[DFT (r2SCAN)] cubic hafnium palladium antimonide (Hf₆PdSb) (space group Pm3̄, No. 200): Poisson's ratio (Hill average) = 0.297, longitudinal speed of sound in a polycrystal = 3.929 km/s, transverse speed of sound in a polycrystal = 2.111 km/s, elastic Debye temperature = 256.1 K
[SG4] cubic molybdenum arsenide (Mo₃As) (space group Pm3̄n, No. 223): Poisson's ratio (Hill average) = 0.328, longitudinal speed of sound in a polycrystal = 6.204 km/s, transverse speed of sound in a polycrystal = 3.142 km/s, elastic Debye temperature = 427.1 K
[DFT (r2SCAN)] cubic Mo₃Ni intermetallic (space group Pm3̄n, No. 223): Poisson's ratio (Hill average) = 0.316, longitudinal speed of sound in a polycrystal = 6.419 km/s, transverse speed of sound in a polycrystal = 3.332 km/s, elastic Debye temperature = 456.5 K
[DFT (PBEsol)] tetragonal Cr₂CoNi₅ intermetallic (space group I4/mmm, No. 139) (remark: doubtful): Poisson's ratio (Hill average) = 0.275, longitudinal speed of sound in a polycrystal = 6.596 km/s, transverse speed of sound in a polycrystal = 3.677 km/s, elastic Debye temperature = 554.6 K
[DFT (r2SCAN)] orthorhombic Ni₃Fe₂Cu₃ intermetallic (space group Cmmm, No. 65): Poisson's ratio (Hill average) = 0.336, longitudinal speed of sound in a polycrystal = 5.561 km/s, transverse speed of sound in a polycrystal = 2.763 km/s, elastic Debye temperature = 411.6 K
[DFT (PBEsol)] cubic TiNiCo₆ intermetallic (space group Fm3̄m, No. 225): Poisson's ratio (Hill average) = 0.315, longitudinal speed of sound in a polycrystal = 6.246 km/s, transverse speed of sound in a polycrystal = 3.245 km/s, elastic Debye temperature = 488.9 K
[DFT (PBEsol)] cubic CrCo₃ intermetallic (space group Pm3̄m, No. 221): Poisson's ratio (Hill average) = 0.172, longitudinal speed of sound in a polycrystal = 6.719 km/s, transverse speed of sound in a polycrystal = 4.228 km/s, elastic Debye temperature = 638.8 K
[optB88-vdW] cubic YPb₃ intermetallic (space group Pm3̄m, No. 221): Poisson's ratio (Hill average) = 0.416